Calculated properties

PBE0 run on HfSSe [P3m1] finished: calculated band-gap energy = 1.92 eV